- Rb2Np3IrO12 [P1]: r²SCAN+U occupation n_5d per Ir atom 6.4, VBM-referenced center of mass of the occupied Ir 5d partial DOS -3.77 eV, occupation n_2p per O atom 4.6, VBM-referenced center of mass of the occupied O 2p partial DOS -3.69 eV